With optB88-vdW, we obtain for monoclinic HfTiIr2Si4 (Pm) (at a (001) biaxial strain of +2%, indices referred to the ordered structure's axes) a density of states within about 0.4 eV of the Fermi level of 0.524 states/eV per atom. Calculations on the (100) surface of ScNbB2 (Pmn21) (6.3 Å film) with PBE yield a work function of 3.52 eV. With PBE, we obtain for a 2D sheet of trigonal vanadium diselenide (P-3m1) (1 ML) a density of states within about 0.2 eV of the Fermi level of 0.584 states/eV per atom, a spin polarisation near the Fermi level of -15.97 % and a largest spin moment on one atom of 0.485 μB. Calculations on a 2D sheet of tetragonal AgPb4O4Cl (P4/n) (1 ML) with rev-vdW-DF2 yield an ionization energy of 5.61 eV. With WC, we obtain for a 2D sheet of In2SeS an electron affinity of 4.22 eV. Calculations on the (001) surface of orthorhombic Ti2NbN3 (Immm) (4.5-Å-thick slab) with r2SCAN yield a calculated band gap of 0.00 eV. With LDA, we obtain for a neutral Cl vacancy in Ca3AsCl3 (Pm-3m) (28-atom cell) (remark: doubtful: the run may have ended in a false, metastable or unconverged electronic or spin state) a net spin moment of the cell of 0.000 μB and a largest spin moment on one atom of 0.000 μB. Calculations on the (0001) surface of β-silicon nitride (P63/m) (7.3-Å-thick slab) with r2SCAN+D3(BJ) yield an ionization energy of 6.00 eV. Calculations on the (100) surface of tetragonal CuBiOTe (P4/nmm) (10.0-Å-thick slab) with r2SCAN yield an electron affinity of 3.79 eV. Calculations on TaNb2C3 (R32) with LDA yield a density of states within about 0.4 eV of the Fermi level of 0.728 states/eV per atom, a highest zone-centre vibration of the computed cell of 544.2 cm⁻¹ and an energy of mixing from NbC and TaC in the P-6m2 structure of -0.907 meV/atom. Calculations on SrGaAl2Si (P-3m1) with PET-MAD-S 1.6 (machine-learned potential) yield a volume of 23.3 Å³ per atom. With revTPSS, we obtain for a sheet of ZrSn3S8 (C2/m) (2 layers) an ionization energy of 6.66 eV.